Calculated properties

DFT (r2SCAN) predicts that Zn2Al2Se5 (P-3m1) has a hole mass (harmonic mean over directions) of 0.597 m_e.
DFT (PBEsol) gives YGa4AlN6 (P3m1) a hole mass (harmonic mean over directions) of 0.640 m_e.
TASK predicts that Li2 Na1 Rb1 Te2 (P4mm, #99) (remark: doubtful) has a hole mass (harmonic mean over directions) of 0.909 m_e.
DFT (r2SCAN) gives Cl6 Sb1 Tl1 (C2/m, #12) (remark: doubtful) a hole mass (harmonic mean over directions) of 1.842 m_e.
hybrid DFT (HSE06) predicts that Ag2 Cd1 Ge1 Te4 (I-4, #82) has a hole mass (harmonic mean over directions) of 0.199 m_e.
DFT (r2SCAN) predicts that Ag1 F1 Se1 Sn1 (P4/nmm, #129) has a hole mass (harmonic mean over directions) of 0.536 m_e.
DFT (PBEsol) gives Cr1 Rb1 S1 Te1 (Cm, #8) (remark: doubtful: two programs disagree under PBEsol) a hole mass (harmonic mean over directions) of 3.234 m_e.
r2SCAN-L gives Ba2 S2 Te2 Zr1 (I4/mmm, #139) (remark: doubtful: the gap is so narrow that the bands may be inverted) a hole mass (harmonic mean over directions) of 0.365 m_e.
DFT (PBEsol) predicts that Ba1 S1 Se2 (Cc, #9) has a hole mass (harmonic mean over directions) of 0.712 m_e, a shear modulus (Hill average) of 9.84 GPa, a Young's modulus (Hill average) of 25.08 GPa, a Poisson's ratio (Hill average) of 0.275 and a longitudinal speed of sound in a polycrystal of 2.675 km/s.
DFT (r2SCAN) gives Al1 Ga4 In1 P6 (P3m1, #156) a hole mass (harmonic mean over directions) of 0.330 m_e.
DFT (r2SCAN) predicts that Al5 In1 P6 (C222, #21) has a hole mass (harmonic mean over directions) of 0.426 m_e, a shear modulus (Hill average) of 48.74 GPa, a Young's modulus (Hill average) of 123.2 GPa, a Poisson's ratio (Hill average) of 0.264 and a Vickers hardness (empirical estimate) of 7.360 GPa.
DFT (r2SCAN) predicts that Mg4Zn3O7 (I4/mmm) has a hole mass (harmonic mean over directions) of 0.831 m_e.
HLE17 predicts that Cd1 Cu2 S2 Se1 Si1 Te1 (P1, #1) has a hole mass (harmonic mean over directions) of 0.950 m_e.
DFT (PBEsol) predicts that Br1 F2 Rb1 (R-3m, #166) has a hole mass (harmonic mean over directions) of 2.726 m_e, an elastic constant C11 of 20.75 GPa, an elastic constant C12 of 11.39 GPa, an elastic constant C13 of 12.81 GPa and an elastic constant C33 of 22.63 GPa.
DFT (r2SCAN) gives KBaGaO3 (C2/m) (remark: doubtful) a hole mass (harmonic mean over directions) of 1.626 m_e.
r2SCAN+D3(BJ)-ATM predicts that Br2 Cl2 K2 O2 Os1 (Fmmm, #69) (remark: doubtful) has a hole mass (harmonic mean over directions) of 1.950 m_e.
TASK gives Cl2 Hg1 Mn1 (C2/m, #12) a hole mass (harmonic mean over directions) of 0.902 m_e and a largest spin moment on one atom of 4.602 μB.
DFT-LDA gives Be1 Cd3 Se1 Te3 (Cm, #8) a hole mass (harmonic mean over directions) of 0.203 m_e.
DFT-LDA gives CaAsS3 (R-3) a hole mass (harmonic mean over directions) of 1.335 m_e, a shear modulus (Hill average) of 16.49 GPa, a Young's modulus (Hill average) of 41.73 GPa, an elastic constant C11 of 77.70 GPa, an elastic constant C12 of 26.77 GPa and an elastic constant C13 of 14.57 GPa.
TASK predicts that GaPbIO6 (P312) has a hole mass (harmonic mean over directions) of 0.679 m_e.
DFT (r2SCAN) predicts that O9 Pb3 Sc4 (R-3, #148) has a hole mass (harmonic mean over directions) of 1.405 m_e.
AM05 predicts that As1 Au1 O5 Zr1 (C2/c, #15) (remark: doubtful) has a hole mass (harmonic mean over directions) of 1.425 m_e.
DFT (PBEsol) predicts that As1 O3 Y1 (R3m, #160) has a hole mass (harmonic mean over directions) of 2.280 m_e, a shear modulus (Hill average) of 21.40 GPa, a Young's modulus (Hill average) of 58.48 GPa, an elastic constant C11 of 148.9 GPa and an elastic constant C12 of 98.55 GPa.
HSE06+D3(BJ) predicts that Au2 P2 S3 Se1 (P1, #1) has a hole mass (harmonic mean over directions) of 0.642 m_e and an energy of mixing from AuPS2 and AuPSe2 in the Cm structure of 10.37 meV/atom.